Calculated properties

According to MACE-MPA-0 (machine-learned potential), rhombohedral Al2Cr5CN2 (space group R-3m) (remark: not the ground state) has an energy of formation of -0.32 eV per atom.
According to PET-OMat-S (machine-learned potential), monoclinic ordered PbS0.625Se0.375 (space group C2/m) (C2/m order with 38% unlike pairs) has an energy of formation of -0.55 eV per atom.